Computed values

Formula & Symmetry & System & Functional & Remark & Result \\
\hline
tetragonal Ir$_2$Co$_3$ & I4/mmm, no. 139 & - & r2SCAN & doubtful & softest optical mode frequency at q = 0 (negative if unstable) 114.3 cm⁻¹ \\
tetragonal Co$_3$GaAl$_2$ & P4/mmm, no. 123 & (110) face, 8.0 Å film & PBEsol & - & density of states N(E) averaged over approximately E$_F$ ± 0.2 eV 0.766 states/eV per atom \\
Mg3La4Ag & P4/mmm & - & r2SCAN & - & density of states N(E) averaged over approximately E$_F$ ± 0.4 eV 0.988 states/eV per atom \\
orthorhombic Al$_3$PAsSb & C222, no. 21 & neutral antimony monovacancy (site 2 of 2), 72-atom cell & MS1 & - & calculated max. energy gap near E$_F$ 1.271 eV; calculated HOMO-LUMO gap 0.000 eV \\
orthorhombic Ba$_4$AgZn$_3$ & Pmm2, no. 25 & neutral barium monovacancy (next to 7 Zn), 32-atom cell & HSE06 & - & density of states N(E) averaged over approximately E$_F$ ± 0.4 eV 0.797 states/eV per atom \\
cubic Rb$_2$ZrBr$_6$ & Fm-3m, no. 225 & (111) face, 18.4 Å film & r2SCAN+rVV10 & - & calculated band gap 3.09 eV \\
tetragonal Zr$_5$Ru$_4$Ni & P4/mmm, no. 123 & (110) face, 9.1 Å film & LDA & - & density of states N(E) averaged over approximately E$_F$ ± 0.2 eV 0.807 states/eV per atom \\
Ca2TeF2 & I4/mmm & La substituting for Ca, 1 in 10 & PBEsol & - & total spin magnetic moment of the cell 1 μB; largest local spin magnetic moment μ$_{spin}$ 0.167 μB \\